First-principles data

We ran r²SCAN on TiNb3B4 (Pmm2) and found that its elastic constant C11 is 538 GPa, its elastic constant C12 is 148 GPa, its elastic constant C13 is 121 GPa, its elastic constant C22 is 486 GPa, its elastic constant C23 is 132 GPa and its elastic constant C33 is 504 GPa.